First-principles data

- Sc₂O₂Se (P6₃/mmc, hexagonal): DFT-r2SCAN clamped-ion dielectric permittivity ε(∞) 6.43, ionic dielectric constant 11.0, refractive index 2.54, birefringence δ 0.009, optical reflectivity at photon energies below Eg 0.189, electronic polarizability αe 11.0 Å³ per formula unit
- ZnAs2O4 (P21/c): DFT-HSE06 clamped-ion dielectric permittivity ε(∞) 3.65, refractive index 1.91, birefringence δ 0.114, optical reflectivity at photon energies below Eg 0.098, electronic polarizability αe 11.1 Å³ per formula unit; vs observed: refractive index 1.88 (leiteite, single crystal, at 589 nm, middle principal value)